DFT results

Task: estimate the HSE result for InGa2Al2P5 in Imm2.
Answer: energy relative to the I-4m2 order -1.384 meV/atom

Task: estimate the GGA-PBEsol result for Pb4SSe2Te in Fmmm.
Answer: energy relative to the I-4m2 order -7.042 meV/atom